Computed values

- Zn in place of Ga at the 180° domain wall on (21-30) in wurtzite GaN, an IDB* with a kink every 2½ cells, whose step moves those kinks, charge -1, one defect per 87 Å² of wall: HSE06 on r2SCAN+rVV10 geometries (remark: not checked against measurements) clean-wall barrier for an equal wall area 1.137 eV